- 4H-ZnS (P63mc), started as P63mc (form 1): DFT (PBE) formation energy -0.80 eV per atom [experimental value: ZnS (phase not stated): formation enthalpy = -205.6 kJ/mol, or -1.065 eV/atom (298 K)]
- Lu2ScNb (Pmm2): rVV10 (remark: doubtful: it includes the strain energy of another functional's geometry) formation energy 0.18 eV per atom
- Mn3Co2IrGe6 (Cmmm): DFT (PBEsol) formation energy -0.19 eV per atom
- Al7CCl12 (R-3): PET-MAD-S 1.6 (machine-learned potential) formation energy -1.06 eV per atom